Calculated properties

compound, symmetry, method, result
trigonal Te, "P3₁21, No. 152", "the study of doping limits (r2SCAN+rVV10, against HSE06's band edges)", n-type doping limit (E_CBM − EF) -0.13 eV; E_pin(p-type) − E_VBM -0.62 eV
Li₃SrMnN₃, "R3̄, No. 148", r²SCAN, maximum local magnetic moment 1.70 Bohr magnetons; saturation magnetization 0.00 T; energy of the lowest non-ferromagnetic order relative to the ferromagnetic state -90 meV per magnetic atom